Calculated properties

formula, case, functional, remark, ²⁹Si principal hyperfine coupling constant (smallest in magnitude) [MHz], median-magnitude eigenvalue of A(²⁹Si) [MHz], silicon-29 hyperfine interaction along the principal axis of strongest coupling [MHz]
4H-CSi, "F_C-Sc_Si complex, 4H polytype, charge -1, spin 1/2, on the hexagonal site of Si and the quasi-cubic site of C, about Cs symmetry, nucleus: Si with 3 C at 1.87 to 1.94 Å, 2.84 Å from the atom with the most spin, mean of 2 alike", DFT-HSE06, the isotropic part lacks core polarization, -220, -225, -302